Simulation summary

Calculations on Na₄Mg₂Zn₂Sb₃As (Fmm2) with PET-OMAD-S (machine-learned potential) (remark: doubtful: the cell and its end members may not have kept one structure) yield an energy of mixing from Na2MgZnAs2 and Na2MgZnSb2 in the P-4m2 structure of 0.748 meV/atom.